Computed values

Crystal, Symmetry, System, Method, Result
Zn4CaSe4Te, Imm2, "[100], [010] shear strain component = +1.5%", DFT-LDA, strain energy 0.180 meV/atom; stress in shear 0.152 GPa
ordered Sc0.5Ga0.25Al0.25N, P2/m, uniaxial strain ε = -1% along [100], PET-OMat-S (machine-learned potential), strain energy 0.924 meV/atom; σ_uniaxial (tensile > 0) -2.927 GPa
ordered PbSnS0.5Se1.5, Pmm2, uniaxial strain ε = +0.75% along [010], DFT (r2SCAN), strain energy 0.598 meV/atom; σ_uniaxial (tensile > 0) 0.905 GPa
Al3PAs2, I-4m2, ε_biax = +0.8% in the (110) plane, DFT (r2SCAN), strain energy 1.089 meV/atom; mean in-plane stress σ_∥ (positive = tensile) 0.987 GPa
AuMoZr2, Fm-3m, "(001) in-plane biaxial strain of +3%, no out-of-plane cell relaxation", PET-OMat-S (machine-learned potential), strain energy 31.69 meV/atom; mean in-plane stress σ_∥ (positive = tensile) 8.250 GPa
Ni6In5Sn, R32, +1.5% shear strain between [0001] and [1-100], PET-OMAD-S (machine-learned potential), strain energy 0.704 meV/atom; stress in shear 0.877 GPa
MgAg2SiTe4, I-42m, -3% biaxial strain in the (100) plane, DFT (r2SCAN), strain energy 7.740 meV/atom; mean in-plane stress σ_∥ (positive = tensile) -1.332 GPa
ordered Cs0.25Rb0.5K0.25H, P4/mmm, ε_biax = -1.5% in the (001) plane, DFT (PBEsol), strain energy 1.218 meV/atom; mean in-plane stress σ_∥ (positive = tensile) -0.508 GPa